| crystal | space group | system | method | remark | result |
|---|---|---|---|---|---|
| [WO$_2$F$_2$(OH)$_2$]³⁻ anion in water | - | octahedral coordination, spin doublet | B3LYP-D4/C-PCM with no outer waters | - | minimum tungsten-to-fluorine bond distance 2.109 angstrom; d$_{max}$(W–F) 2.134 angstrom; minimum W=O(oxo) bond length 1.793 angstrom; longest W=O bond length 1.850 angstrom; W–O distance to the hydroxido ligand 2.077 angstrom |
| oxidative addition reaction CoH(PF$_3$)$_3$ + SiH$_2$Cl$_2$ → CoH$_2$(SiHCl$_2$)(PF$_3$)$_3$ in the gas phase | - | - | ωB97X-D3(BJ) | - | Hirshfeld (stockholder) charge of cobalt in the product -0.26 e |
| alpha-quartz SiO$_2$ | #154 | S$_{O}$–H$_{i}$ pair, μ$_{tot}$(q = +1) = 0 μB, μ$_{tot}$(q = 0) = 1 μB, q = 0 in a metastable atomic configuration | HISS + one-dimensional multiphonon theory with HSE06 coupling | a lower electronic state was found; one charge is never the lowest (negative U); one vibration describes it poorly; from an extrapolated curve; such values missed their lab check badly, and real capture can be far faster | direct MPE electron capture cross section at 300 K (initial charge +1) 8e-14 cm² |
| elementary step Ti(cyclo-CCHCHCHCHCH)(C$_6$H$_6$)* → Ti(C$_6$H$_6$)* + cyclo-CCHCHCHCHCH* on Ti$_5$Si$_3$(0001) (Si/Ti-terminated) | - | - | optB88-vdW//rev-vdW-DF2 | the same calculation in rev-vdW-DF2 missed its lab check; the program warned about an electronic state; a much lower path may exist | activation energy (E$_a$) relative to the adsorbed reactant state 1.33 eV |
| conversion of [Sb(OH)$_6$]⁻ by C$_2$H$_2$O$_4$ into [Sb(C$_2$O$_4$)(OH)$_4$]⁻ plus 2 H$_2$O in aqueous solution | - | ligand, in any protonation state: oxalate | PBE0-D3(BJ)/SMD//B3LYP-D4 with 12 explicit outer waters | not checked against measurements, and ωB97M-V/SMD's mean absolute error on binding constants is 2.5 log units | base-10 logarithm of the equilibrium constant at 25 °C 8.0 |
| rutile TiO2 with 1 Pb for Ti and 2 Ta for Ti in 16 formula units | - | lowest arrangement found, stress-free, space group P1, the ideal rutile cell's axes a ≤ b | LDA | not checked against measurements; the rutile cell can't hold a distortion that may lower it; the cell is polar, so this may be a frozen ferroelectric's response; undoped rutile TiO2 comes out much too soft; includes local shifts around the defects | ionic polarization calculated from formal charges 4.6 μC/cm2 |
| Si | #227 | Ti interstitial at the 90° Shockley partial dislocation, Burgers vector 1/6⟨112⟩, line along ⟨110⟩, glide plane (111), core structure: glide set, with the single-period reconstruction, one defect per 15.4 Å of line | HSE06 on r²SCAN geometries | the same calculation in r2SCAN missed its lab check; the clean core has a lower form, which was corrected for | defect–dislocation binding energy for q = +1, positive for attraction 0.36 eV; defect–dislocation binding energy for q = 0, positive for attraction 0.64 eV |
| InN | #186 | hexagonal wurtzite, shear plane (0001), shear direction [2$\bar{1}$$\bar{1}$0], cell otherwise free to deform | r²SCAN | - | strain perpendicular to the slip plane at a shear strain of 21% 0.8 %; strain perpendicular to the slip plane at a shear strain of 24.5% 0.9 %; strain perpendicular to the slip plane at a shear strain of 28% 0.8 %; strain perpendicular to the slip plane at a shear strain of 29.8% 0.8 %; strain perpendicular to the slip plane at a shear strain of 31.5% 0.7 % |
| OH⁻-mediated Si–O bond scission in the SiO$_2$ model cluster SiF$_3$-OSi(OH)$_3$ in water | - | etchant at 1 mol/L, no additional explicit waters, associative path | LC-ωPBE-D3(BJ)/SMD//B3LYP-D4 | this method missed its lab check; with so few waters the separated reactants lie too high, so the etchant seems too reactive | Gibbs energy change ΔG for forming the prereaction complex from the separated reactants at 25 °C -61.2 kJ mol⁻¹; activation free energy ΔG‡ from the isolated reactants to TS1 at 25 °C (H transfer with formation of the Si-O bond) -53.0 kJ mol⁻¹; Gibbs free energy of the intermediate (adduct) relative to the separated reactants at 25 °C -134.7 kJ mol⁻¹; relative Gibbs energy of TS2 (Si-O cleavage and H transfer, 25 °C, separated reactants = 0) -43.0 kJ mol⁻¹; Gibbs free energy of the product complex relative to the separated reactants at 25 °C -91.9 kJ mol⁻¹ |
| gas-phase ion-pair formation e⁻ + BMe2Ph → BMePh⁺ + CH3⁻ + e⁻ | - | - | ωB97M-V//ωB97X-D3(BJ) | not checked against measurements | thermochemical threshold at 0 K 10.05 eV |
| Mo3Si | Pm-3n | Cr on Mo's site, rich limits set by the pure elements or spontaneous vacancies, ignoring other compounds | r²SCAN | not checked against measurements | solution energy of Cr under Mo-rich conditions, relative to bulk Cr 0.53 eV; solution energy of Cr under Si-rich conditions, relative to bulk Cr 0.09 eV |
| the gas-phase ligand exchange Ni(acac)2 + SiCl4 → Ni(acac)Cl + SiCl3OC(CH3)(CHC(CH3)(O)) | - | acac: acetylacetonate | ωB97M-V//ωB97X-D3(BJ) | not checked against measurements; a ground state's spin is unsure | enthalpy of the activated complex at 298 K relative to the separated-reactant asymptote (triplet route, elementary step 1 of 2) 0.0 kJ mol⁻¹ |
| θ-TaN(0001) with a full layer of NH in the next N sites and adsorbed XeF$_2$ | - | coverage 1.12 per nm², reacted: split into Xe (unbound) and 2 × HF (with H from the surface, unbound), 2 Xe-F bonds opened | vdW-DF2 | not checked against measurements; an idealized termination | energy of reactive adsorption from the gas phase, negative for exothermic adsorption -3.58 eV |
| diffusion of the interstitial F along the coherent interface of C54 TiSi2(001) with O-terminated α-quartz SiO2(0001) | - | matched at 1:1 surface cells, rotated by 0.1°, SiO2 strained by -2.9% and -3.4%, with a the shortest axis and c the longest | r²SCAN | this method missed its lab check; an idealized interface | diffusion barrier along [110] 1.70 eV; E$_m$ (in-plane, ⊥ [110]) 1.70 eV |
| beta-Ga$_2$O$_3$ | - | Zr$_{Ga}$–O$_{i}$ pair, charge -1, on the Ga site with 6 O at 1.94 to 2.07 Å, atom: Zr with 7 O at 2.04 to 2.33 Å, part of the defect | r²SCAN | - | ground-state Bader charge of Zr 2.61 e |
| zinc-blende GaP | F-43m | interstitial B, charge +1, no free-carrier scattering, 1e20 defects/cm³ | PBEsol (partly with r²SCAN force constants) + T-matrix and Boltzmann transport | the same calculation in r2SCAN missed its lab check on dopants that give free carriers; the defect's scattering is probably a little low; from a small supercell, whose images affect the defect strongly | lattice thermal conductivity at 300 K with a boundary scattering length of 20 nm 5.85 W m-1 K-1; lattice thermal conductivity at 300 K with a boundary scattering length of 100 nm 10.8 W m-1 K-1; lattice thermal conductivity at 300 K with a boundary scattering length of 1000 nm 15.9 W m-1 K-1 |